First-principles data

* short-circuited IrO2(100)/Pca2_1-Hf0.5Zr0.5O2(001)/IrO2(100) heterostructure with each electrode terminated by its O plane, 10 cation planes thick, ordered alloy, rutile IrO2 strained to fit the film, abrupt single-domain model, polarization counted from cubic fluorite, at the interface that the polarization points toward: r2SCAN+rVV10 (remark: not checked against measurements; the film became distorted at an interface; the film reconstructed here) number of contacts per unit area between film Zr and electrode Ir atoms 7.6 per nm², shortest Zr(film)–Ir(electrode) distance 2.94 Å, mean interfacial bond length between film Zr and electrode Ir 3.24 Å